We ran rev-vdW-DF2 on surface-bound CHCHCHCHCCH on PtSi (011) in the b < a < c axis setting, Si-terminated and found that its minimum bond length from adsorbed-species carbon to surface silicon is 1.87 Å and its d_max(C-C) within the adsorbate is 1.52 Å.
When the reaction O-H* + Ru(tmm)(CO)3 → O-Ru(CO)3(tmm·H)* (Ru(tmm)(CO)3 = tricarbonyl(trimethylenemethane)ruthenium) at a full inhibitor layer of acetic acid (bound by AcOH + OH* → C2H3O2* + H2O; 4.1 per nm²), less one molecule per cell, on non-crystalline TiO2 with 4.1 surface OH groups per square nanometer (1.46 nm² of surface per supercell) is calculated with HSE06-D3(BJ)//r2SCAN+rVV10 (remark: not checked against measurements; one patch of a glass that a learned potential made), the transition-state energy referenced to the reactants at infinite separation is 0.24 eV, the barrier height measured from the adsorbed state is 1.16 eV, the change in transition-state energy on inhibition, inhibited minus uninhibited, most favourable site on each surface is 0.02 eV and the reaction energy before product desorption, relative to the separated reactants is -1.07 eV.
When Si-site Al next to Si-site B in 4H-silicon carbide (4H polytype, charge 0, Cs symmetry, local vibrational mode: the highest of 3, mostly of atoms other than the defect's B, in a phonon gap) is calculated with r2SCAN (remark: its lab check passed, but had no case like this; the structure may be metastable in r2SCAN), the change in harmonic wavenumber when the defect's boron-11 atom is replaced by boron-10 is 3.1 1/cm and the harmonic wavenumber shift on replacing ¹²C with ¹³C at a neighboring site 1.66 Å from the defect B atom is -8.1 1/cm.
When the initial uptake of methylsilane with no inhibitor on Cl-Si(100) (2×1, singly terminated dimer atoms) relative to a-SiO2 at a surface OH coverage of 4.1 nm⁻² (10 Pa precursor partial pressure) is calculated with transition-state theory on HSE06-D3(BJ)//r2SCAN+rVV10 (no better than guessing on published processes) (remark: r2SCAN+rVV10 missed its lab check on sticking probabilities; first steps on ideal surfaces, not a film's selectivity; one patch of a glass that a learned potential made; the limits are for a further step that takes 1 s or no time; the slab has a lower form; this approach missed its lab check on selectivity; uptake on Cl-terminated Si may be too high), the lower limit on log10 of the uptake rate on Cl-terminated Si normalized to that on SiO2 at 400 °C is -10.8, the lower limit on log10 of the uptake rate on Cl-terminated Si normalized to that on SiO2 at 500 °C is -11.1, the lower limit on log10 of the uptake rate on Cl-terminated Si normalized to that on SiO2 at 600 °C is -11.3, the upper bound on log10 of the ratio of the uptake rate on Cl-terminated Si to that on SiO2 at 400 °C is -1.7, the upper bound on log10 of the ratio of the uptake rate on Cl-terminated Si to that on SiO2 at 500 °C is -1.4 and the upper bound on log10 of the ratio of the uptake rate on Cl-terminated Si to that on SiO2 at 600 °C is -1.2.
We ran r2SCAN+rVV10 on an m-HfO2 (011) slab in vacuum (P21/c, 8 cation layers) (-1.5% in-plane biaxial strain, unpassivated) (remark: not checked against measurements; the k-mesh can miss a band edge) and found that its IP (average of both sides) is 7.01 eV, its mean of the top- and bottom-surface EAs is 2.44 eV and its theoretical band gap (counting any surface states) is 4.57 eV.
We ran a mean-field microkinetic model on rev-vdW-DF2 (worse than guessing on published processes) on three-step thermal ALD of CoAl on the Al/Co-terminated (110) surface of CoAl with Co(acac)3, Al(CH3)2Cl and H2 pulsed in that order (doses: 10 Pa for 2 s then 100 Pa for 10 s then 100 Pa for 10 s, with 5 s purges, acac: acetylacetonate) (remark: this model missed its lab check; the model has no sink for the precursor's carbon, so any that stays limits growth; no growth of CoAl, with solid C favoured; that may be false, as this functional puts deposition too far uphill) and found that its net Al deposition per ALD cycle at 200 °C is 0.00 atoms/nm² and its net Co deposition per ALD cycle at 200 °C is 0.00 atoms/nm².
When the reaction Si-H + HF → Si-F + H2 of one molecule with one Si-H bond in hydrogenated amorphous silicon nitride (SiN:H) with 20% H (modelled as Si44N62H26) (at one 1.47 Å bond picked as typical, with the attacked Si bonded to H at 1.47, N at 1.72, N at 1.75 and N at 1.85 Å, and the leaving H to 1 Si) is calculated with r2SCAN+rVV10 (remark: this method missed its lab check on reaction energies; the glass is a bond-switching model), the reaction energy E_rxn (w.r.t. the isolated molecule and bare glass, by-product outgassed, negative if downhill) is -1.42 eV.
We ran LAK on r2SCAN geometries on an O atom (bonded to 3 Ga; 3.12 Å from the defect) at interstitial H (charge -1; as a hydroxyl; nearest metals Ga at 2.4 Å, Zn at 2.6 Å, Zn at 2.6 Å, In at 2.8 Å and Ga at 2.9 Å) in amorphous In-Ga-Zn oxide (In:Ga:Zn = 2:2:1) (remark: such values missed their lab check; a learned potential made the glass; it may ionize in a larger cell; metals trap two of the electrons, and in HSE06 such forms are almost never as stable as charge +1) and found that its C_Q(¹⁷O) is 4.36 MHz.
When Al-site Mn in wurtzite aluminum nitride in P63mc, #186 (defect charge +2, spin moment 2 μ_B, concentration 1·10²⁰ cm⁻³, neglecting scattering by free electrons and holes) is calculated with HSE06 (partly with r2SCAN force constants) + T-matrix and Boltzmann transport (remark: the same calculation in r2SCAN missed its lab check on dopants that give free carriers; leaves out scattering by the defect's spin or reorientation), the average phonon-defect relaxation rate 1/τ at 2 THz, mass mismatch only is 0.14 ns⁻¹, the average phonon-defect relaxation rate 1/τ at 3 THz, mass mismatch only is 0.83 ns⁻¹, the average phonon-defect relaxation rate 1/τ at 4 THz, mass mismatch only is 3.5 ns⁻¹, the average phonon-defect relaxation rate 1/τ at 6 THz, mass mismatch only is 51 ns⁻¹, the average phonon-defect relaxation rate 1/τ at 8 THz, mass mismatch only is 51 ns⁻¹ and the average phonon-defect relaxation rate 1/τ at 12 THz, mass mismatch only is 40 ns⁻¹.
When the gas-phase dissociative electron attachment e⁻ + GaCl2(dmae) → GaCl(dmae) + Cl⁻ (dmae: 2-dimethylaminoethoxo) is calculated with r2SCAN-D4//ωB97X-D3(BJ) (remark: not checked against measurements), the thermochemical reaction threshold ΔE(0 K) is 0.91 eV.
When F on O's site in amorphous In-Ga-Zn oxide (In:Ga:Zn = 2:1:1) (at an O site originally bonded to Ga at 1.83 Å, Ga at 1.88 Å, In at 2.12 Å, Fermi level at the conduction band minimum, against ½F2 and ½O2) is calculated with r2SCAN (remark: a learned potential made the glass; not checked against measurements; one site in one model; in a larger cell the conduction band may take its electrons), the defect formation energy E^f[X^q] for q = -1 is 1.44 eV.
We ran rev-vdW-DF2 on the reaction Mo(PhEt)2(g) → Mo(s) + 2 cyclo[C(CHCH2)CHCHCHCHCH](g) + 2 H2(g) (PhEt: ethylbenzene) (remark: this method missed its lab check, putting depositions too far uphill) and found that its electronic reaction energy ΔE_r is 1.46 eV, its thermodynamic driving force as ΔG of reaction at 200 °C, each gas at 1 bar is -1.24 eV, its thermodynamic driving force as ΔG of reaction at 300 °C, each gas at 1 bar is -1.72 eV and its thermodynamic driving force as ΔG of reaction at 400 °C, each gas at 1 bar is -2.19 eV.
We ran r2SCAN on F on O's site in wurtzite BeO in P63mc (in its lowest form at each charge) (remark: not checked against measurements) and found that its Ω_rel for q = +1 with E_F at the valence-band maximum is 2.1 Å3, its relaxation volume for q = +1, E_F at the CBM is 10.0 Å3, its ∂E^f/∂ε_biax, (001) plane, tensile ε > 0, q = +1, E_F = VBM is 8 meV/% and its strain sensitivity of the charged-state formation energy at the VBM, q = +1, uniaxial tensile stress along [100], signed per unit tensile strain is 3 meV/%.
We ran r2SCAN on a Zn atom (bonded to 4 O; 3.64 Å from the defect) at interstitial H (charge -1; as H on metal; nearest metals Zn at 1.9 Å, In at 2.0 Å, In at 2.2 Å, Zn at 3.2 Å and Ga at 3.3 Å) in amorphous indium gallium zinc oxide with an atomic ratio of In:Ga:Zn = 5:1:6 (remark: such values missed their lab check; a learned potential made the glass; usually not the lowest form at this charge) and found that its C_Q(⁶⁷Zn) is -24.6 MHz and its EFG asymmetry parameter η is 0.69.
When interstitial C in beta-gallium(III) oxide (charge +3, spin 1/2, about Cs symmetry, nucleus: Ga with 6 O at 1.91 to 2.11 Å, 4.84 Å from the atom with the most spin, mean of 2 alike) is calculated with PBEsol on HSE06 geometries (remark: this charge is never the stable one), the ⁶⁹Ga quadrupole coupling constant is 12.0 MHz and the site spin magnetisation (Voronoi-cell integration) is 0.003 electrons.
When the reaction P(SiH3)3(g) → P(SiH3)2* + SiH3* (dissociative adsorption) at the two atoms of one dimer (bare Si and bare Si) on otherwise H-passivated Si(001)-2×1 surface (slab model with a 2.36 nm² lateral cell) is calculated with transition-state theory on r2SCAN+rVV10 (remark: this method missed its lab check on barriers), the log rate (base 10, s⁻¹ per free site) with the gas at 1 Torr as the initial state, at 1000 °C is 4.4, the common logarithm of the rate constant in s⁻¹ for the adsorbed reactant to cross the barrier at 400 °C is 11.0, the common logarithm of the rate constant in s⁻¹ for the adsorbed reactant to cross the barrier at 600 °C is 11.4, the common logarithm of the rate constant in s⁻¹ for the adsorbed reactant to cross the barrier at 800 °C is 11.7 and the common logarithm of the rate constant in s⁻¹ for the adsorbed reactant to cross the barrier at 1000 °C is 11.9.
We ran CCSD(T)//ωB97X-D3(BJ) on gaseous LuOF (name: fluorooxolutetium) (remark: not checked against measurements) and found that its vertical IE is 9.08 eV, its adiabatic ionization energy is 8.50 eV, its electron affinity (vertical) is 1.41 eV, its AEA is 1.55 eV and its anion VDE is 1.55 eV.
When initially bare Ge(100), with buckled dimers (p(2×2)), after adsorbing 0.8 HCl per nm² (1.28 nm² cell) is calculated with r2SCAN+rVV10, the mean Bader charge per added hydrogen atom bonded to 1 Ge is -0.29 e and the d_H-Ge (avg.), added H bound to 1 Ge is 1.537 Å.
When an unsupported (111) film with a thickness of 1.78 nm, made of iridium in Fm-3m, #225 (8 layers of atoms, upper face decorated with ordered oxygen adatoms (7.8 nm⁻²), J ∥ [10-1], T = 300 K) is calculated with PBEsol on rescaled r2SCAN geometries (remark: not checked against measurements), the Sharvin conductance per unit width is 31.5 G₀/nm, the ballistic Landauer conductance per cross-sectional area G/A is 1.38 ×10¹⁵ S/m², the ratio of ballistic conductance per cross-sectional area to that of the bulk is 0.675, the ratio of electrical conductivity to that of the bulk for a common constant relaxation time is 0.468 and the ballistic conductance normalised by that of the bare film for the same transport direction is 0.794.
When chromium diphosphide in C2/m, #12 (r2SCAN-relaxed structure, b < c < a) is calculated with PBEsol + Boltzmann transport with a constant mean free path (remark: the same calculation in r2SCAN missed its lab check; a component's sign depends on the scattering that is assumed; so anisotropic that a polycrystal's value can lie far from the mean), the direction-averaged ordinary low-field Hall coefficient R_H at 295 K (negative for electrons) is -0.022 ×10⁻¹⁰ m³/C.
We ran PBE0-D3(BJ) on the gas-phase reaction Al(tBu)3 + HF → Al(tBu)2F + isobutane and found that its 298 K reaction enthalpy is -214.3 kJ mol⁻¹ and its molar reaction entropy Δ_rS_m at 298 K and 1 bar is 49 J/(mol K).
We ran r2SCAN with semicore states on an O atom (bonded to 2 In, 1 Ga and 1 Zn at 1.91 to 2.30 Å) in amorphous In-Ga-Zn oxide (In:Ga:Zn = 10:1:1) (defect-free, quenched sample 3) (remark: such values missed their lab check; a learned potential made the glass) and found that its C_Q(¹⁷O) is 3.82 MHz.
When AlCl3 adsorbed on bare C54-TiSi2(001) (coverage 0.64 per nm², reacted: 3 of its Cl on 1 Ti, its Al on 2 Si and 2 Ti, inserted into a surface bond, and in the surface 2 Si-Si and 2 Si-Ti bonds opened and 1 Si-Ti and 1 Si-Si bonds formed) is calculated with r2SCAN+rVV10 (remark: not checked against measurements; the thin slab distorts; counts from the monomer, though the vapour can be largely dimers; the surface is metastable, as it has a lower form; other products may be lower), the E_ads for reactive adsorption from the gas phase (negative if exothermic) is -3.14 eV.
We ran CCSD(T)//ωB97X-D3(BJ) on the dissociation of GaH(NH2) into Ga(NH2) and H in the gas phase (remark: not checked against measurements) and found that its ΔE_diss(0 K) is 1.28 eV.